Computed values

surface-fluorinated bixbyite-type Y₂O₃(111) with 3.1 F atoms/nm² in bridging positions, etch step *YF2 + HF(g) → *YF2-F + H (on 1 O) (HF splitting its H-F bond), 1.94 nm² cell
functional: r2SCAN+rVV10
remark: the product has a lower form
new Y-F bond length in the product: 2.10 angstrom